Within HSE06 ΔSCF on r²SCAN+rVV10 geometries, an O atom (bonded to H and O, and to Si of the surface; donating an H bond to O) of intact adsorbed H2O2 on dried a-SiO2 with strained, exposed Si atoms and 1.4 free OH groups per nm² (adsorption density 0.69 nm⁻²) (remark: its lab check passed, but had no case like this; one small patch, and a learned potential made the glass; the surface is metastable, as it has a lower form; less sure, as electrons probably drifted into a level that the hole pulls down) is found to have a core-level O 1s binding energy (from the vacuum level of the adsorbate-free surface, calibrated to one measured line) of 541.73 eV and a core-level O 1s binding-energy shift (relative to the substrate's own line) of 3.57 eV. Within r²SCAN ΔSCF on r²SCAN+rVV10 geometries, an O atom (in C2H7HfO3; bonded to H and Hf) of the adsorbed product of the step O-Hf(OMe)3* + H2O → O-Hf(OH)(OMe)2* + MeOH (earlier: Hf(OMe)4 monomer binds at O-H and loses OMe as MeOH) on OH-terminated m-HfO2(-111) (terminal OH: 2.3 nm⁻², bridging OH: 2.3 nm⁻²) (adsorption density 0.76 nm⁻²) (remark: its lab check passed, but had no case like this; the product may have lower forms) is found to have a core-level O 1s binding energy (from the vacuum level of the adsorbate-free surface, calibrated to one measured line) of 537.03 eV, a core-level O 1s binding-energy shift (relative to the substrate's own line) of 1.83 eV, an initial-state part of the O 1s shift (relative to the substrate's own line) of 0.35 eV and a final-state (screening) part of the O 1s shift (relative to the substrate's own line) of 1.48 eV.